* Ti3HfCN3 (R3m), +4.5% biaxial strain in the (0001) plane: DFT (r2SCAN) density of states within about 0.2 eV of the Fermi level 0.376 states/eV per atom, energy relative to the unstrained cell 64.85 meV/atom, mean in-plane stress, positive in tension 21.16 GPa
* Hf3Ta2 (No. 156): DFT (LDA) density of states within about 0.2 eV of the Fermi level 1.361 states/eV per atom
* B1-molybdenum mononitride (No. 225): AM05 density of states within about 0.2 eV of the Fermi level 0.820 states/eV per atom
* D0a TaNi3, +1.5% uniaxial deformation along [001]: DFT (PBE) density of states within about 0.2 eV of the Fermi level 0.625 states/eV per atom, energy relative to the unstrained cell 2.038 meV/atom, uniaxial stress, positive in tension 3.651 GPa
* NiAs-type chromium monotelluride, [1-100], [0001] shear strain component = +5.4%: LDA (VWN) density of states within about 0.2 eV of the Fermi level 0.680 states/eV per atom, spin polarisation near the Fermi level 38.25 %, largest spin moment on one atom 3.493 μB; vs observed: unstrained CrTe (NiAs type, P63/mmc): ordered moment = 2.45 μB (for Cr)
* copper antimony disulfide (No. 160): DFT (PBE) density of states within about 0.2 eV of the Fermi level 0.542 states/eV per atom
* KGeAsCl2 (No. 187): PW91 density of states within about 0.2 eV of the Fermi level 1.173 states/eV per atom
* ZrNb2N3 (Immm), -2% biaxial strain in the (001) plane: DFT (r2SCAN) density of states within about 0.2 eV of the Fermi level 0.292 states/eV per atom, energy relative to the unstrained cell 15.54 meV/atom, mean in-plane stress, positive in tension -11.29 GPa
* WTaS2Se2 (No. 187): DFT (r2SCAN) density of states within about 0.2 eV of the Fermi level 0.414 states/eV per atom
* NiAg (No. 166): WC (remark: doubtful) density of states within about 0.2 eV of the Fermi level 1.023 states/eV per atom
* Ti5C2N3 (No. 12), under biaxial strain of +0.5% in the (001) plane: DFT (PBE) density of states within about 0.2 eV of the Fermi level 0.355 states/eV per atom, energy relative to the unstrained cell 0.948 meV/atom, mean in-plane stress, positive in tension 2.994 GPa
* Sr2ZrVS6 (No. 164): optB86b-vdW density of states within about 0.2 eV of the Fermi level 0.371 states/eV per atom, spin polarisation near the Fermi level 51.18 %, largest spin moment on one atom 0.489 μB
* Ni3Ag3Sn2 (No. 115), under biaxial strain of -2% in the (110) plane: DFT (LDA) density of states within about 0.2 eV of the Fermi level 0.489 states/eV per atom, energy relative to the unstrained cell 2.665 meV/atom, mean in-plane stress, positive in tension -1.179 GPa
* Cr4ZnSiC2 (P-6m2), -0.8% biaxial strain in the (0001) plane: DFT (r2SCAN) density of states within about 0.2 eV of the Fermi level 0.586 states/eV per atom
* CeCuBi (No. 216), in the CePdBi lattice: DFT (PBEsol) density of states within about 0.2 eV of the Fermi level 2.670 states/eV per atom, mean Fermi velocity 0.921 10⁵ m/s, spin polarisation near the Fermi level 59.93 %, largest spin moment on one atom 0.525 μB
* gold (No. 225), under biaxial strain of -2.25% in the (001) plane: DFT (r2SCAN) density of states within about 0.2 eV of the Fermi level 0.268 states/eV per atom, mean Fermi velocity 14.33 10⁵ m/s, mean in-plane stress, positive in tension -1.692 GPa